Computed values

| compound | space group | case | functional | remark | formation energy [eV atom⁻¹] |
|---|---|---|---|---|---|
| Ag2AlGaSe4 | I-4 | - | DFT (LDA) | doubtful: it includes the strain energy of another functional's geometry | -0.45 |
| PbSn<sub>2</sub>HgSe<sub>4</sub> | Imma | ordering with Imma symmetry, 46% of pairs unlike | hybrid DFT (HSE06) | doubtful: it includes the strain energy of another functional's geometry | -0.36 |
| SiSn | Fm-3m | - | DFT (PBEsol) | - | 0.26 |
| RhPt<sub>8</sub> | I4/mmm | - | vdW-DF-cx | doubtful: it includes the strain energy of another functional's geometry | 0.00 |
| MnIr<sub>4</sub>CuGa<sub>2</sub> | P4/mmm | - | DFT (PBEsol) | - | -0.24 |
| Li<sub>2</sub>LaYS<sub>4</sub> | I-4m2 | - | MACE-MPA-0 (machine-learned potential) | - | -1.82 |
| Pd<sub>6</sub>AgAuZn<sub>4</sub> | I4/mmm | - | hybrid DFT (HSE06) | doubtful: it includes the strain energy of another functional's geometry | -0.58 |
| W<sub>2</sub>Ta<sub>2</sub>S<sub>5</sub>Te<sub>3</sub> | P3m1 | - | rev-vdW-DF2 | - | -0.67 |